When AlMoO4 [Cmmm] is calculated with r2SCAN+U, the volume is 10.0 Å³ per atom.

When CaMoN3 [C2/m] is calculated with HSE06, the volume is 13.9 Å³ per atom.

When CoTaTe5 [Cmcm] is calculated with r2SCAN+rVV10, the volume is 26.0 Å³ per atom.

When tetragonal Bi1 Ca1 Tl2 [P4/mmm, No. 123] is calculated with r2SCAN+rVV10, the volume is 29.3 Å³ per atom.

When rhombohedral ordered ScSe0.75S0.25 [R-3m, No. 166] is calculated with r2SCAN+rVV10, the volume is 19.5 Å³ per atom.

We ran r2SCAN+rVV10 on hexagonal In3 Sc10 Te3 [P-62m, No. 189] and found that its volume is 22.9 Å³ per atom.

We ran r2SCAN on tetragonal ordered Cd0.2Zn0.8Te [I-4, No. 82] and found that its volume is 29.8 Å³ per atom.

When NiMnSc2O6 [P21/c] is calculated with r2SCAN+U, the volume is 9.9 Å³ per atom.

We ran r2SCAN0 on DyNbO4 [C2/c] and found that its volume is 12.1 Å³ per atom.

We ran r2SCAN+U+rVV10 on tetragonal Cl4 Cs1 Mn1 Tl1 [P4/nmm, No. 129] and found that its volume is 29.4 Å³ per atom.

When rhombohedral S1 Sb2 Se2 [R-3m, No. 166] is calculated with HSE06+D3, the volume is 24.5 Å³ per atom.

When rhombohedral As1 Hf2 Te2 [R-3m, No. 166] is calculated with PBEsol, the volume is 24.8 Å³ per atom.